crystal	space group	system	theory	remark	result
O6Ta2V	Pbcn	temperature: 300	Boltzmann equation in r2SCAN+U	without scattering by spins	mean lattice thermal conductivity in r2SCAN+U at 300 K 7.69 W/(m K); lattice thermal conductivity in its worst direction at 300 K by the Boltzmann equation in r2SCAN+U 5.88 W/(m K); ratio of the best direction's lattice thermal conductivity to the worst's at 300 K by the Boltzmann equation in r2SCAN+U 1.69
Cu2Na4O3	Cmcm	temperature: 300	Boltzmann equation in r2SCAN+U	-	mean lattice thermal conductivity in r2SCAN+U at 300 K 3.83 W/(m K); lattice thermal conductivity in its worst direction at 300 K by the Boltzmann equation in r2SCAN+U 3.63 W/(m K); ratio of the best direction's lattice thermal conductivity to the worst's at 300 K by the Boltzmann equation in r2SCAN+U 1.15; mean width of the phonons, as a share of their frequency, at 300 K by the Boltzmann equation in r2SCAN+U 3.15 %; share of the lattice thermal conductivity that is tunnelling between modes at 300 K by the Boltzmann equation in r2SCAN+U 10.45 %
K3Ni2O4	Cmcm	temperature: 300	Boltzmann equation in r2SCAN+U	without scattering by spins	mean lattice thermal conductivity in r2SCAN+U at 300 K 2.78 W/(m K); lattice thermal conductivity in its worst direction at 300 K by the Boltzmann equation in r2SCAN+U 1.62 W/(m K); ratio of the best direction's lattice thermal conductivity to the worst's at 300 K by the Boltzmann equation in r2SCAN+U 2.76
V2SiB2O10	C2	temperature: 300	Boltzmann equation in r2SCAN+U	-	mean lattice thermal conductivity in r2SCAN+U at 300 K 3.10 W/(m K); lattice thermal conductivity in its worst direction at 300 K by the Boltzmann equation in r2SCAN+U 2.25 W/(m K); ratio of the best direction's lattice thermal conductivity to the worst's at 300 K by the Boltzmann equation in r2SCAN+U 1.66; mean width of the phonons, as a share of their frequency, at 300 K by the Boltzmann equation in r2SCAN+U 6.30 %; share of the lattice thermal conductivity that is tunnelling between modes at 300 K by the Boltzmann equation in r2SCAN+U 36.08 %
Ni2O6Sr3	R-3c	temperature: 300	Boltzmann equation in r2SCAN+U	without scattering by spins	mean lattice thermal conductivity in r2SCAN+U at 300 K 4.96 W/(m K); lattice thermal conductivity in its worst direction at 300 K by the Boltzmann equation in r2SCAN+U 4.69 W/(m K); ratio of the best direction's lattice thermal conductivity to the worst's at 300 K by the Boltzmann equation in r2SCAN+U 1.18
Cs5NiO6	P1	temperature: 300	Boltzmann equation in r2SCAN+U	without scattering by spins	mean lattice thermal conductivity in r2SCAN+U at 300 K 1.17 W/(m K); lattice thermal conductivity in its worst direction at 300 K by the Boltzmann equation in r2SCAN+U 0.43 W/(m K); ratio of the best direction's lattice thermal conductivity to the worst's at 300 K by the Boltzmann equation in r2SCAN+U 5.90
BiO12TbV2W2	P2_1	temperature: 300	Boltzmann equation in r2SCAN+U	without scattering by spins	mean lattice thermal conductivity in r2SCAN+U at 300 K 3.09 W/(m K); lattice thermal conductivity in its worst direction at 300 K by the Boltzmann equation in r2SCAN+U 2.46 W/(m K); ratio of the best direction's lattice thermal conductivity to the worst's at 300 K by the Boltzmann equation in r2SCAN+U 1.59
GeNiO3	R-3	temperature: 300	Boltzmann equation in r2SCAN+U	without scattering by spins	mean lattice thermal conductivity in r2SCAN+U at 300 K 18.1 W/(m K); lattice thermal conductivity in its worst direction at 300 K by the Boltzmann equation in r2SCAN+U 16.48 W/(m K); ratio of the best direction's lattice thermal conductivity to the worst's at 300 K by the Boltzmann equation in r2SCAN+U 1.15